Formula & Space group & System & Functional & Remark & Result \\
\hline
clean TiN (100) facet & - & reaction [C6H5N]H* + Hf(NMe2)4 → [C6H5N]Hf(NMe2)3* + HNMe2 (Hf(NMe2)4 = tetrakis(dimethylamido)hafnium) at a full inhibitor layer of aniline (bound by aniline → C6H6N* + ½ H2; 4.5 per nm²), less one molecule per cell,, 1.78 nm² cell & rev-vdW-DF2//r2SCAN+rVV10 & not checked against measurements & reaction energy before product desorption, relative to the separated reactants 1.04 eV; overall reaction energy, separated reactants to separated products 1.55 eV \\
O vacancy decorated with SH near the interface of amorphous Al2O3 on amorphous InGaZnO4 & - & 0.6 Å into the amorphous Al2O3 from interface 1 & HSE06 hybrid DFT & one site in one model; a lower structure may be missing; the passivant doesn't stay bonded at the defect; not checked against measurements & SH binding energy (positive = bound) vs. the free radical, charge state +2 before and after -0.78 eV; binding energy relative to an isolated SH radical (positive if bound) with the Fermi level at midgap of amorphous InGaZnO4 0.51 eV \\
polar Pca2₁ Hf0.5Zr0.5O2 with cation-site fractions of 12.5% La and 12.5% Ta & - & stress-free, one quasi-random Hf12Zr12La4Ta4O64 cell, lowest unconstrained path found for polarization reversal in 32 formula units & HSE06 on r2SCAN+rVV10 geometries & not checked against measurements; the polar phase is strongly distorted & polarisation switching barrier 4.4 meV per formula unit \\
monoclinic hafnium zirconium oxide HfZrO4 & Pc, monoclinic & F on the O site, polar orthorhombic phase, Hf and Zr in alternate (001) planes, charge 0, spin 1/2, on the O site with 1 Hf and 2 Zr at a mean 2.11 Å, about C1 symmetry & HSE06 hybrid DFT & - & net spin magnetization summed over all F sites 0.02 electrons; net spin magnetization summed over all Hf sites 0.11 electrons; net spin magnetization summed over all O sites 0.28 electrons; net spin magnetization summed over all Zr sites 0.59 electrons \\